Simulation summary

## HfGeO4 (hafnium germanate) (Cmmm)
HSE06@PBE results
calculated band gap: 3.19 eV